DFT results

According to DFT-r2SCAN, a Ga atom (neighbours O at 1.78, 1.79 and 1.89 Å; nearest metal Zn at 2.73 Å; 1.83 Å from the defect) at an O vacancy with one H 3.8 Å away (charge 0; as H on metal; the missing O was bonded to 1 In and 2 Ga; the metals nearest to the vacant site are In at 1.5 Å, Ga at 1.8 Å, Zn at 2.3 Å, Ga at 2.8 Å and Zn at 3.7 Å) in In-Ga-Zn oxide (amorphous, 1:2:1 metal atomic ratio) (remark: not checked against measurements; a learned potential made the glass; this method's Ga and In couplings were 30 to 70% too small in two measured radicals; the isotropic part lacks core polarization; this form is never the stable one in HSE06) has an isotropic component of the ⁶⁹Ga hyperfine coupling tensor of 442 MHz, a principal ⁶⁹Ga hyperfine coupling constant of smallest magnitude of 392 MHz, a gallium-69 principal hyperfine parameter A of intermediate magnitude of 398 MHz and a ⁶⁹Ga hyperfine coupling A_zz (largest-magnitude principal value) of 535 MHz.

According to HSE06 on r2SCAN geometries, a Ga atom (neighbours O at 1.86, 1.87, 1.90, 2.00 and 2.00 Å; nearest metal Zn at 3.09 Å; 4.56 Å from the defect) at an O vacancy holding one H (charge 0; as H on metal; the missing O was bonded to 2 Ga; nearest metals Ga at 1.7 Å, Ga at 2.1 Å, Ga at 2.7 Å, Zn at 2.8 Å and Zn at 3.1 Å) in In-Ga-Zn oxide (amorphous, 1:4:1 metal atomic ratio) (remark: not checked against measurements; a learned potential made the glass; it may ionize in a larger cell; this method's Ga and In couplings were 30 to 70% too small in two measured radicals; the isotropic part lacks core polarization; this form is never the stable one in HSE06) has an isotropic component of the ⁶⁹Ga hyperfine coupling tensor of 37.3 MHz, a principal ⁶⁹Ga hyperfine coupling constant of smallest magnitude of 35.9 MHz, a gallium-69 principal hyperfine parameter A of intermediate magnitude of 36.3 MHz and a ⁶⁹Ga hyperfine coupling A_zz (largest-magnitude principal value) of 39.6 MHz.

According to DFT-r2SCAN, a Ga atom (neighbours O at 1.85, 1.87 and 1.89 Å; nearest metal Zn at 2.87 Å; 1.76 Å from the defect) with the most spin in its sphere at an O vacancy with one H 2.5 Å away (charge 0; as H on metal; the missing O was bonded to 1 In, 1 Ga and 2 Zn; the metals nearest to the vacant site are Ga at 1.8 Å, Zn at 2.1 Å, In at 2.4 Å, Zn at 2.5 Å and Ga at 3.3 Å) in In-Ga-Zn oxide (amorphous, 1:1:4 metal atomic ratio) (remark: not checked against measurements; a learned potential made the glass; this method's Ga and In couplings were 30 to 70% too small in two measured radicals; the isotropic part lacks core polarization; this form is never the stable one in HSE06) has an isotropic component of the ⁶⁹Ga hyperfine coupling tensor of 1721 MHz, a principal ⁶⁹Ga hyperfine coupling constant of smallest magnitude of 1651 MHz, a gallium-69 principal hyperfine parameter A of intermediate magnitude of 1653 MHz and a ⁶⁹Ga hyperfine coupling A_zz (largest-magnitude principal value) of 1859 MHz.

At the LAK on r2SCAN geometries level, the metal with the most spin at an O vacancy (charge +1) in amorphous In-Ga oxide (In:Ga = 1:2) (remark: not checked against measurements; a learned potential made the glass; the isotropic part lacks core polarization; such forms are almost never the stable ones; some sites may ionize in a larger cell) shows an isotropic ⁶⁹Ga hyperfine coupling, highest of 21 sites where that is Ga of 4059 MHz and a site-to-site 1σ variation in the isotropic hyperfine coupling of ⁶⁹Ga over the 21 sites where that is Ga of 856 MHz.

At the DFT-r2SCAN level, a Ga atom (neighbours O at 1.81, 1.84, 1.87 and 1.87 Å; nearest metal Zn at 2.84 Å; 4.39 Å from the defect) at an O vacancy holding one H (charge 0; as H on metal; the missing O was bonded to 1 In, 1 Ga and 1 Zn; nearest metals Ga at 2.1 Å, Zn at 2.2 Å, In at 2.2 Å, Zn at 3.3 Å and Zn at 3.5 Å) in In-Ga-Zn oxide (amorphous, 1:3:6 metal atomic ratio) (remark: not checked against measurements; a learned potential made the glass; it may ionize in a larger cell; this method's Ga and In couplings were 30 to 70% too small in two measured radicals; the isotropic part lacks core polarization; this form is never the stable one in HSE06) shows an isotropic component of the ⁶⁹Ga hyperfine coupling tensor of 82.5 MHz, a principal ⁶⁹Ga hyperfine coupling constant of smallest magnitude of 79.9 MHz, a gallium-69 principal hyperfine parameter A of intermediate magnitude of 80.2 MHz and a ⁶⁹Ga hyperfine coupling A_zz (largest-magnitude principal value) of 87.4 MHz.